Computed values

HSE06 ΔSCF on r2SCAN geometries predicts that the Ti_{Si}-Ge_{Si} associate in 4H-SiC (4H polytype, charge 0, on the Si site with 4 C at 1.89 to 1.90 Å and the Si site with 4 C at 1.88 to 1.89 Å, atom: Ti with 4 C at 2.00 to 2.01 Å, part of the defect) (remark: such values missed their lab check, which had only other elements) has a Ti 2p core-level binding energy shift relative to substitutional Ti on the Si site in charge state 0 of -0.04 eV.
r2SCAN ΔSCF predicts that a Ti atom (bonded to 2 O at 1.97 to 2.16 Å, 2 N at 1.99 to 2.05 Å and 1 F at 2.22 Å; bonded to the added F; in the electrode's outer plane that the polarization points towards) at F on O's site (1.1 Å outside the electrode's outer plane that the polarization points towards) in a stack of orthorhombic Hf0.5Zr0.5O2 capacitor with TiN(111) electrodes (remark: atoms' shifts narrowly missed their lab check; one small model of the interface; includes a wider rearrangement of the stack; atoms move off their sites; the stack's own moments are left out) has a Ti 2p core-level shift (CLS) referenced to the same atom in the defect-free cell of -0.39 eV.
LAK ΔSCF on r2SCAN geometries gives a Ti atom (bonded to 5 N at 2.03 to 2.16 Å and 1 O at 2.19 Å; bonded to the added O; 2.1 Å into the electrode from the electrode's outer plane) at O on N's site (4.3 Å into the electrode from the electrode's outer plane) in a stack of a-ZrO2 between two TiN(001) contacts (5.2 extra O/nm²) (remark: atoms' shifts narrowly missed their lab check; one small model of the interface) a Ti 2p core-level shift (CLS) referenced to the same atom in the defect-free cell of 0.12 eV.